First-principles data

TaAg4 [C2/m] by PBEsol → mean atomic volume 16.7 Å3/atom